Calculated properties

## monoclinic C₅Cl₃BrOS (#14)
LDA results
remark: doubtful: it includes the strain energy of another functional's geometry
formation energy per atom: -0.2 eV per atom

## monoclinic Al₄GaInP₂As₄ (#12)
PET-OMat-S (machine-learned potential) results
formation energy per atom: -0.2 eV per atom

## orthorhombic NiPd₅Mn₆ (#71)
PET-OMat-S (machine-learned potential) results
remark: not the ground state
formation energy per atom: -0.2 eV per atom

## orthorhombic SnPd₅As₂ (#71)
HSE06 results
formation energy per atom: -0.5 eV per atom

## trigonal ordered TiSe₀.₅S₀.₅ (#164)
MACE-MPA-0 (machine-learned potential) results
formation energy per atom: -1.3 eV per atom

## thiospinel Rh₂NiS₄
r2SCAN results
formation energy per atom: -0.6 eV per atom

## cubic CdCoMn₂ (#216)
r2SCAN results
remark: not the ground state; doubtful
formation energy per atom: 0.2 eV per atom

## rhombohedral CrCu₂I₆ (#146)
optPBE-vdW results
formation energy per atom: -0.5 eV per atom

## monoclinic VNiO₄ (#13)
r2SCAN results
formation energy per atom: -1.9 eV per atom

## triclinic Ag₃NiCo₃Ru (#1), P1 order with 40% unlike pairs
MACE-MPA-0 (machine-learned potential) results
formation energy per atom: 0.3 eV per atom

## TaMoSi2C4 (P3m1)
PBEsol results
formation energy per atom: 0.1 eV per atom

## Hf2Pb2C (R-3m)
rMS-RPBEl results
formation energy per atom: -0.5 eV per atom

## tetragonal Mg₂SnSr₂Se₅ (#107)
PBEsol results
formation energy per atom: -1.3 eV per atom

## tetragonal Sn₃Au₂In₂ (#139)
MS1 results
remark: doubtful: it includes the strain energy of another functional's geometry
formation energy per atom: 0.0 eV per atom

## rhombohedral NiCoTi₂Si₂ (#160)
OFR2 results
formation energy per atom: -0.4 eV per atom

## rhombohedral RhV₃Hf₂ (#166)
r2SCAN results
formation energy per atom: -0.4 eV per atom

## orthorhombic Zr₂B₃ (#63)
r²SCAN+rVV10 results
formation energy per atom: -1.0 eV per atom

## trigonal VZr₂Hf₃N₆ (#156)
LDA results
remark: doubtful: it includes the strain energy of another functional's geometry
formation energy per atom: -1.9 eV per atom

## orthorhombic Zn₂MgCaSe₄ (#44)
r2SCAN results
formation energy per atom: -1.2 eV per atom

## cubic FeMoTa₂ (#225)
PBEsol results
formation energy per atom: -0.2 eV per atom

## trigonal Sn₅Ge₁₀C (#156)
AM05 results
remark: doubtful: it includes the strain energy of another functional's geometry
formation energy per atom: 0.3 eV per atom

## V2Al (I4/mmm)
LDA results
remark: doubtful: it includes the strain energy of another functional's geometry
formation energy per atom: -0.2 eV per atom

## monoclinic V₆Ti₂Zr (#12)
PET-OMat-S (machine-learned potential) results
formation energy per atom: 0.1 eV per atom

## orthorhombic Cu₂LuMg (#38)
PBEsol results
formation energy per atom: -0.1 eV per atom